Calculated properties

## CsAuCdTe2 (Cmme)
DFT (PBEsol) results
transverse wave speed cT in a polycrystalline solid: 0.947 km/s
θD^el: 96.53 K

## Ba4MgZn3Ge4 (I-42m, #121)
SevenNet-l3i5 (machine-learned potential) results
transverse wave speed cT in a polycrystalline solid: 1.655 km/s
θD^el: 180.1 K

## Cu2HgBr2I2 (P1, #1)
DFT (PBEsol) results
transverse wave speed cT in a polycrystalline solid: 1.194 km/s
θD^el: 128.6 K

## Sn2GeSi (Pmm2)
AM05 results
transverse wave speed cT in a polycrystalline solid: 2.531 km/s
θD^el: 275.8 K